DFT results

## non-crystalline Si3N4 with 4.3 surface NH2 and 4.3 surface NH per square nanometer, reaction N-H* + Ni(dmap)2 → N-Ni(dmap)* + Hdmap (Ni(dmap)2 = bis(1-dimethylamino-2-propoxo)nickel), 2.33 nm² supercell
r2SCAN+rVV10 results
remark: not checked against measurements; its edge-sharing tetrahedra may be unusually reactive; one patch of a glass that a learned potential made; the slab has a lower form
reaction energy to the fully separated products, referenced to the separated reactants: 0.91 eV
ΔE_r for non-interacting reactants going to non-interacting products, with the surface annealed: 0.62 eV

## bare TiC(100), bis(cyclopentadienyl)ruthenium adsorbed, 1.21 nm² cell
r2SCAN+rVV10 results
supercell dipole moment change due to adsorption, positive when the positive end points to the vacuum: 0.31 e Å
work function change ΔΦ on adsorption: -0.46 eV
zero-point correction to the adsorption energy, ΔE_ZPE: 0.01 eV
ΔS_ads (harmonic, 250 °C, 1 bar): -153 J/(mol K)